Calculated properties

[r2SCAN+rVV10] Cu₂Th [P6/mmm], Arᵢ⁰ defect, 36-atom supercell, Cu-rich conditions: formation energy = 5.70 eV
[PBE+D2] diamond cubic Si [Fd3̄m], Fᵢ⁰ defect, 32 atoms per supercell, pure elements as reference (remark: doubtful: it includes the strain energy of another functional's geometry): formation energy = -1.57 eV